AlGaSb₂ [#160] | GGA-PBEsol | cell parameter a 4.344 Å | c-axis length 21.27 Å | ρ_calc 4.877 g/cm^3 | average nearest-neighbor distance 2.655 Å | minimum interatomic distance 2.650 Å
Sb2Se3 [Pnma], sheet, 2 layers | r2SCAN+D4 | computed band gap Eg 0.94 eV; vs measured: bulk Sb2Se3 (Pnma): band gap 1.2 eV (300 K)
Ni4CuAuIn6 [Immm] | GGA-PBE | formation enthalpy -0.16 eV atom⁻¹
AsIn₄Sb₃ [#215], neutral interstitial In, 32-atom cell, from the pure elements | GGA-PBEsol (remark: doubtful) | defect formation enthalpy ΔHf 0.99 eV